## C in #227, interstitial C at the Frank partial of interstitial type, Burgers vector 1/3⟨111⟩, line along ⟨110⟩, fault plane (111), core structure: 5/7 ring, with every atom fourfold, one defect per 10.1 Å of line
r²SCAN results
remark: not checked against measurements
charge transition level ε(+1/0) at the dislocation core, relative to the bulk VBM: 0.86 eV
charge transition level ε(0/-1) at the dislocation core, relative to the bulk VBM: 2.92 eV
charge transition level ε(+1/0) in the bulk, relative to the VBM: 0.61 eV
charge transition level ε(0/-1) in the bulk, relative to the VBM: 3.69 eV

## wurtzite AlN in #186, Zn_Al defect, charge -1
r2SCAN + T-matrix results
remark: not checked against measurements; the defect's scattering is probably a little low; a charged defect's resonance can depend on the cell's size
lowest resonance frequency of phonon scattering from scattering phase shifts, sharp and broad resonances alike: 4.9 THz

## GaSb in #216, S on Sb's site at the Sb core of the 90° Shockley partial, Burgers vector 1/6⟨112⟩, line along ⟨110⟩, glide plane (111), core structure: glide set, with the double-period reconstruction, one defect per 17.3 Å of line
HSE06 on r2SCAN geometries results
remark: not checked against measurements; an electronic state is unsure
lowest-formation-energy charge state in the dislocation core, EF at midgap: -1 e
most stable charge state in the bulk with the Fermi level at mid-gap: 1 e

## interstitially incorporated Ti in amorphous HfO2, charge 0, mean over cells' lowest sites
r²SCAN results
remark: this method missed its lab check; a learned potential made the glass; an electronic state is unsure
dNN of Ti: 2.02 Å

## Ga vacancy near the Al2O3/As-terminated In0.5Ga0.5As(001) interface, 8.3 Å into the In0.5Ga0.5As from interface 1, the upper As-terminated (001) face of In0.5Ga0.5As against Al2O3, at a site bonded to 4 As
TASK results
remark: one site in one model; a metastable level in HSE06; the defect moves or rebonds away from this site; not converged with the cell's size; a broken-symmetry spin state; the same calculation in HSE06 missed its lab check
Et − Ev (0/-1), In0.5Ga0.5As: 0.45 eV

## Ge–Ge bond scission in Ge(GeH3)(OH)2-GeH3 (Ge cluster model) by aqueous HF2⁻ in the presence of NH4⁺, 3 further explicit waters, etchant at 1 mol/L, its parts already together, direct path with no adduct
ωB97M-V/C-PCM//B3LYP-D4 results
remark: this method missed its lab check
Gibbs free energy of the intermediate (bond cleaved, new group on the central atom) relative to the separated reactants at 25 °C: 110.0 kJ/mol

## beta-Ga2O3, Fe_Ga–Hf_Ga center, in its lowest form at each charge
DD-r2SCAN results
remark: the supercell may bias an open shell's anisotropy; not checked against measurements
lowest principal value of the force dipole tensor at defect charge q = +1, Fermi level at the top of the valence band (positive when it dilates the crystal): 11.2 eV
intermediate principal value of the force dipole tensor (elastic dipole, positive for dilation of the crystal) in the +1 charge state, EF at the valence band top: 13.0 eV
largest principal value of the elastic dipole tensor in charge state +1 with the Fermi level at the VBM (positive for lattice expansion): 13.2 eV

## AlH(N(CH3)2)2 adsorbed on Al/Cu-terminated θ-CuAl2(101)
rev-vdW-DF2 results
minimum bond length from adsorbed-species aluminum to surface copper: 2.42 Å
shortest bond from adsorbate Al to surface Al: 2.85 Å
minimum bond length from adsorbed-species nitrogen to surface aluminum: 1.98 Å
largest Al-N bond length inside the adsorbate: 2.01 Å
largest C-N bond length inside the adsorbate: 1.49 Å
Al-H bond length of the adsorbed species: 1.60 Å

## metathesis reaction ZrH2F2 + SiH4 → ZrH3F + SiH3F in the gas phase
ωB97X-D3(BJ) results
length of the new zirconium–hydrogen bond in the first reaction product: 1.85 Å
Mayer bond order of the new Zr-H bond in the first product: 0.96
Hirshfeld charge of Zr in the first product: 0.79 e
new Si–F bond length in the second product: 1.61 Å
MBO of the newly formed Si–F bond in product 2: 1.06
Hirshfeld charge on Si in the second product: 0.43 e

## reaction Rh(Cp)* → Rh(cyclo[CCHCHCHCH])* + H* on Si-terminated MnP-type RhSi(011) (axes b < a < c) precovered with 15.2 Si per nm², 1.58 nm² cell
harmonic transition-state theory on rev-vdW-DF2 results
remark: this method missed its lab check on clean surfaces' barriers; the surface itself rearranges; an adsorbed state may be short-lived
base-10 logarithm of the per-site reverse rate constant in s⁻¹ at 300 °C and unit coverages: -3.7

## InGaZnO4 in #10, Li_Zn–F_i center, with its cations ordered, net spin 2 μB at charge 0 and 1 μB at charge -1
HSE results
remark: the same atoms are lower as another defect
ΔQ (0/-1): 3.68 amu^½ Å
maximum atomic displacement between charge states 0 and -1: 0.23 Å

## an O vacancy with added N near the interface of monoclinic HfO2(001) on amorphous SiO2, 5.9 Å into the monoclinic HfO2 from interface 1
HSE results
remark: one site in one model
net spin magnetic moment in charge state +5: 0.00 μB
shortest bond distance from the N atom, to a neighbouring O, charge state +5: 1.213 Å
atomic charge of N in the intrinsic atomic orbital basis, charge state +5: 0.34 e

## Ru on the Co site at the coincidence interface between B20 CoSi(001) and O-terminated α-quartz SiO2(0001), substituting for Co 3.0 Å from the interface plane, one solute atom per 1.54 nm², matched at 8:7 surface cells, rotated by 0°, SiO2 strained by 2.9% and 1.8%
r²SCAN results
remark: not checked against measurements; an idealized interface, with no sites tried inside the SiO2; the partner has distorted; r2SCAN probably overstates its magnetism; the host has moments that may be an artifact; the interface was relaxed in a higher electronic state
solute binding energy relative to a substitutional site in bulk CoSi, negative if bound: -0.72 eV

## reaction CO2* → CO* + O* on Ir(211) precovered with 7.3 CO per nm², 1.09 nm² cell
r2SCAN+rVV10//rev-vdW-DF2 results
remark: the same calculation in rev-vdW-DF2 missed its lab check on clean surfaces' barriers; the layer rearranges into a lower form than its reference; the layer has a lower arrangement that the search missed; the barrier may be too high, as the path starts above the reactants' lowest state; counts from the reactant's rearranged layer
transition-state energy relative to the adsorbed reactant: 1.03 eV

## subsurface S interstitial at the Si-terminated PtSi(011) surface, axes b < a < c, 1.3 S atoms/nm², most stable site 2.37 to 4.73 Å deep
rev-vdW-DF2 results
remark: metastable, as a structure with a displaced host atom lies lower
S vibrational frequency (lowest of three modes, frozen lattice): 332 cm⁻¹
wavenumber ν̃ of the second highest of three localised sulfur vibrations in a static lattice: 362 cm⁻¹
vibrational wavenumber of S in the frozen host (highest of its three modes): 409 cm⁻¹

## B4 ZnO, Ag_Zn–Si_Zn center, charge +1, C1 symmetry, local vibrational mode: the highest of 5, mainly a stretch of O-Si
RPBE at r2SCAN's lattice results
remark: its lab check passed, but had no case like this
harmonic wavenumber: 899 cm⁻¹